Computed values

According to PBEsol on rescaled r2SCAN geometries, a free-standing 0.73 nm thick (100) film of PtAl in P2<sub>1</sub>3 (6-atomic-layer slab, both surfaces Al/Pt-terminated and cut 0.92 Å above the next Al/Pt layer, ordered H adlayer on the top surface at 4.2 atoms/nm²) (remark: not checked against measurements) has a surface binding energy per adsorbed H atom with respect to ½ H<sub>2</sub> (negative if favourable, not ZPE-corrected) of -0.41 eV.